First-principles data

crystal; symmetry; case; theory; work function [eV]
ZrPd2; I4/mmm; (110) surface, ending in ZrPd2 over ZrPd2; r2SCAN; 4.07
Sr2Cu3O4Br2(112); I4/mmm, tetragonal; Sr-terminated, with CuO2Br2 beneath; r2SCAN; 3.68
Heusler LuNi2Sn; Fm-3m; (100) surface, ending in LuSn over 2 Ni; r2SCAN; 3.47
Zr8N5; P-4m2; (100) surface, ending in Zr4N3 over Zr4N2; r2SCAN; 2.83
AgPtTeO6(001); C2/c, monoclinic; terminated by half a plane of Ag, with 3 O beneath; r2SCAN; 6.35
BaMgInAl2(013); Imm2, orthorhombic; terminated by half a plane of Mg, with Al beneath; r2SCAN; 3.44
Y3Ir; Pnma; (001) surface, ending in Ir over Y; r2SCAN; 3.30
BaPd2SnBi(100); P21/m, monoclinic; Sn-terminated, with Pd beneath; r2SCAN+rVV10; 3.79
CrRh2Se4(001); C2/m, monoclinic; terminated by half a plane of Se, with half a plane of Cr, half a plane of Se and Rh beneath; r2SCAN; 5.12
PdCu3N; Pm-3m; (100) surface, ending in PdCu over Cu2N; r2SCAN; 4.85
cubic perovskite SrMoO3(210); -; terminated by MoO1.5 (out of MoO2), with SrO beneath; r2SCAN; 3.24
Tb2FeGa8(101); P4/mmm, tetragonal; terminated by half a plane of Ga, with Ga and Tb beneath; r2SCAN; 3.79
GdPd2Ge2(101); I4/mmm, tetragonal; Pd-terminated, with Ge beneath; r2SCAN; 4.81
Ba2SnSbSe5; Cmc21; (100) surface, ending in Ba2SnSbSe5 over Ba2SnSbSe5; r2SCAN+rVV10; 4.56
LaMgPdGe2(101); I-4m2, tetragonal; Mg-terminated, with Ge beneath; r2SCAN; 3.54
CuMg3O4; Pm-3m; (100) surface, ending in Mg2O2 over CuMgO2; r2SCAN; 3.40
CeOs2B2; Fddd; (111) surface, ending in Ce over B; r2SCAN; 3.08
cubic perovskite CsYbF3; Pm-3m; (111) surface, ending in Yb over CsF3; r2SCAN; 3.52
TiRh4Zn2Al; P4/mmm; (001) surface, ending in half a plane of ZnAl over 2 Rh; r2SCAN; 4.31
Ag7ZnF12(11-20); R-3, rhombohedral; F-terminated, with Ag beneath; r2SCAN; 6.60
La3Co2Ga3(001); C2/m, monoclinic; Ga-terminated, with La beneath; r2SCAN; 3.20
Sr2Pt2In(110); C2/c, monoclinic; Pt-terminated, with Sr beneath; r2SCAN; 3.10
TmFe4B; P6/mmm; (10-10) surface, ending in FeB over 4 Fe; r2SCAN; 4.46
TiGe(100); Pnma, orthorhombic; Ge-terminated, with Ti beneath; r2SCAN; 4.84
Y2Ir2O7(110); Fd-3m, cubic; terminated by half a plane of O, with YIr beneath; r2SCAN; 3.37
Ni5Ge; C2/m; (100) surface, ending in half a plane of NiGe over 2 Ni; r2SCAN; 4.78
AuO(001); C2/c, monoclinic; O-terminated, with 2 Au beneath; r2SCAN; 6.33
Zr5S8(10-11); R-3m, rhombohedral; terminated by half a plane of S, with 3 Zr beneath; r2SCAN; 4.55
La4Au3Ge; Pmm2; (011) surface, ending in La over Au and Ge; r2SCAN; 3.08
NdRh2P2(001); P4/nmm, tetragonal; Nd-terminated, with Rh beneath; r2SCAN; 2.75
Sc6Pd5Ge(001); Immm, orthorhombic; Sc2Pd2-terminated, with Sc2PdGe beneath; r2SCAN; 3.63
Ti4CO(101); I41md, tetragonal; Ti-terminated, with Ti2O, Ti and C beneath; r2SCAN; 4.03